Computed values

Formula & Symmetry & System & Theory & Lattice constant a [Å] & Lattice constant b [Å] & Lattice constant c [Å] & Density [g/cm³] & Mean distance to the nearest neighbour [Å] \\
\hline
NbCl$_{2}$Br$_{2}$ & Cm & pressurized to 3 GPa & PBE+D3(BJ) & 11.46 & 6.847 & 8.150 & 4.544 & 2.426 \\